Computed values

We ran r2SCAN+rVV10 on monoclinic (P21/c) Hf0.5Zr0.5O2 (clamped to the polar phase's (011) plane at 0% biaxial strain, in its own lowest orientation, one quasi-random Hf16Zr16O64 cell) and found that its average in-plane stress (positive = tensile, negative = compressive) is 10.6 GPa.
We ran r2SCAN+rVV10 on t-HfO2:Sc (P42/nmc) with 6.25% Sc on the cation sublattice and 1.56% charge-compensating V_O on the O sublattice (clamped to the polar phase's (111) plane at -1% biaxial strain, in its own lowest orientation, one quasi-random Hf30Sc2O63 cell) (remark: the tetragonal cell is distorted, and is tetragonal only on average) and found that its average in-plane stress (positive = tensile, negative = compressive) is 0.7 GPa.